Calculated properties

Within PBEsol ΔSCF on r²SCAN+rVV10 geometries, a Cl atom (bonded to Zr; one of 4 alike) of intact adsorbed ZrCl4 on AlN(10-10) with one OH on each surface Al atom and one H on each surface N atom (surface coverage 1.08 nm⁻²) (remark: not checked against measurements; the surface is metastable, as it has a lower form) is found to have a ΔBE(Cl 2p3/2) vs. Cl bonded to Zr in ZrCl4(g) of -2.82 eV.
A Cl atom (bonded to Si; Cl-Si 2.04 Å; one of 4 alike) of intact adsorbed Si2Cl6 on clean (100) surface of germanium with p(2×2) ordering of buckled dimers (surface coverage 0.78 nm⁻²) was studied in PBEsol ΔSCF on r²SCAN+rVV10 geometries (remark: not checked against measurements; at best metastable, as a reacted form is lower), where its ΔBE(Cl 2p3/2) vs. Cl bonded to Si in Si2Cl6(g) equals -2.23 eV.
Within HSE06 ΔSCF on r²SCAN+rVV10 geometries, a Cl atom (bonded to Si of the surface) of reacted SiMe3Cl (split into C3H9Si (on Si) and Cl (on Si)) on clean Si(111)-(2×2) adatom–rest-atom surface (surface coverage 0.65 nm⁻²) (remark: not checked against measurements; the real surface's full reconstruction is left out; other products may be lower) is found to have a Cl 2p3/2 binding energy shift relative to Cl bonded to Si in gas-phase trimethylchlorosilane of -1.58 eV.
Within PBEsol ΔSCF on r²SCAN+rVV10 geometries, a Cl atom (bonded to Nb, and to Al of the surface; one of 3 alike) of intact adsorbed NbCl5 on bare α-Al2O3(0001) (coverage 0.73 per nm²) (remark: not checked against measurements; at best metastable, as a reacted form is lower) is found to have a Cl 2p3/2 chemical shift referenced to gas-phase NbCl5, mean of 5 Cl bonded to Nb of -1.20 eV.